Simulation summary

crystal, space group, case, functional, remark, result
GaGe2Bi, "I-42d, tetragonal", -, r2SCAN+rVV10, -, bulk modulus K 55 GPa
Au2BaSiSe4, "C2221, orthorhombic", (0 1 1) slab, r2SCAN+rVV10, -, IP 5.5 eV
Hf3CSb, "Cmcm, orthorhombic", -, r²SCAN, -, shear modulus G 84 GPa; modulus of elasticity 213 GPa
Cr5P4O16, "P-1, triclinic", -, "r2SCAN, with a whole hole", -, absorption cross-section at the first O K-edge peak with a full core hole 1.737 Mb; position of the first O K-edge XANES peak (full core hole) 537.44 eV; first inflection point of the O K-edge with a full core hole 532.2 eV; position of the oxygen K-edge absorption maximum in the full core-hole (FCH) approximation 537.4 eV
Ti5InAl4, P4/mmm, -, r²SCAN, -, shear modulus G 71 GPa; modulus of elasticity 177 GPa
OsNiF6, "R-3, rhombohedral", -, r²SCAN, the magnetic order is undecided, net magnetic moment μ 0.0 Bohr magnetons per atom
Mn3Hf2Si, "P63/mmc, hexagonal", -, r2SCAN+DMFT at 600 K with a fixed double counting, -, relative resistivity variation (assumed scattering rate 1/τ → 0.1/τ) 41 %; κ_e(600 K) from paramagnetic DMFT 15.7 W/(m K)
zirconium diphosphide, "Pnma, orthorhombic", -, r²SCAN, -, shear modulus G 85 GPa; modulus of elasticity 209 GPa
Mg6Te5Se, "C2/m, monoclinic", "temperature: 300, mass of: Te, mass: 32.1", "Boltzmann equation in the hybrid HSE06, with Te's mass set to 32.1", -, "relative contribution of four-phonon processes to the scattering of heat-carrying modes at 300 K, from the HSE06 Boltzmann transport equation with the atomic mass of one element modified 17.4 %; MFP above which phonons carry half of the heat at 300 K (HSE06 Boltzmann transport, mass of one element altered) 17.1 nm; a-axis phonon thermal conductivity κ_ph at T = 300 K from HSE06 Boltzmann transport with one element's mass artificially changed 2.19 W/(m K); κ_L along b at 300 K (BTE, HSE06, one element's mass modified) 2.10 W/(m K); lattice thermal conductivity along the c axis at 300 K (BTE, HSE06) with the atomic mass of one element altered 2.21 W/(m K)"
Mg2MnGa3, R-3m, -, r²SCAN, -, bulk modulus K 67 GPa
TlSbO3, "R-3, rhombohedral", -, r2SCAN+rVV10, -, "κ_ph,a (300 K, r2SCAN BTE) 4.73 W/(m K); lattice contribution to the thermal conductivity along b at 300 K (Boltzmann transport, r2SCAN meta-GGA) 4.73 W/(m K); κ_L,c(300 K) from DFT (r2SCAN) + phonon BTE 0.76 W/(m K); r2SCAN BTE mean free path Λ_50 at 50% thermal conductivity accumulation at 300 K 8.6 nm; isotropic average of the lattice thermal conductivity tensor at 300 K without isotopic disorder (phonon Boltzmann equation, r2SCAN meta-GGA) 3.42 W/(m K); relative weight of four-phonon processes in the scattering of heat-conducting phonons at 300 K (r2SCAN Boltzmann transport) 9.1 %"
yttrium disilicide, "P6/mmm, hexagonal", -, r²SCAN, -, mean interband contribution to Im ε between 800 and 2500 nm 33.0; spectrally averaged (700–1350 nm) volume-normalised absorption of a small nanosphere in water 3.8 μm² per μm³; spectrally averaged (400–700 nm) volume-normalised absorption of a small nanosphere in water 13.4 μm² per μm³
W3Bi17O34, "P1, triclinic", -, r2SCAN+U+rVV10, the magnetic order is undecided, "maximum local magnetic moment 0.34 μB; spontaneous magnetization 0.01 T; lowest energy among non-FM spin configurations, referenced to FM 0.0 meV per magnetic atom"
YScB2O6, "R-3, rhombohedral", -, r²SCAN, -, "κ_ph,a (300 K, r2SCAN BTE) 9.32 W/(m K); lattice contribution to the thermal conductivity along b at 300 K (Boltzmann transport, r2SCAN meta-GGA) 9.32 W/(m K); κ_L,c(300 K) from DFT (r2SCAN) + phonon BTE 7.61 W/(m K); r2SCAN BTE mean free path Λ_50 at 50% thermal conductivity accumulation at 300 K 34.8 nm; isotropic average of the lattice thermal conductivity tensor at 300 K without isotopic disorder (phonon Boltzmann equation, r2SCAN meta-GGA) 8.85 W/(m K); relative weight of four-phonon processes in the scattering of heat-conducting phonons at 300 K (r2SCAN Boltzmann transport) 4.6 %"
Cd4HgTe5, "R3m, rhombohedral", -, "r2SCAN, of the electrons alone, at long wavelengths", -, double refraction 0.082; index of refraction 2.964
SnDy5Se4, "I4/m, tetragonal", -, "r2SCAN+rVV10, Reuss's bound at 300 K", -, Reuss bulk modulus K_R at 300 K (r2SCAN) 78.0 GPa